- orthorhombic CrMo4W4 (space group Fmmm): r2SCAN meta-GGA ρλ figure of merit along the worst transport axis 8.87 ×10⁻¹⁶ Ω m²
- rhombohedral In2Mg7La3 (space group R-3m): r2SCAN meta-GGA ρλ figure of merit along the worst transport axis 21.0 ×10⁻¹⁶ Ω m²
- rhombohedral Y8P3NSe4 (space group R-3m): r2SCAN meta-GGA ρλ figure of merit along the worst transport axis 41.6 ×10⁻¹⁶ Ω m²
- monoclinic AlGa3In (space group C2/m): r2SCAN meta-GGA ρλ figure of merit along the worst transport axis 12.4 ×10⁻¹⁶ Ω m²